Ba₂C₂Te (#12) by MS-PBEl -> energy of formation -0.8 eV/atom
Co₃IrRu₂Ta₂ (#12) by PET-OMat-S (machine-learned potential) -> bulk modulus 248 GPa